Calculated properties

HfVO4 (100) [P-421m], 7.0-Å-thick slab by DFT-PBEsol => surface energy 1.00 J m-2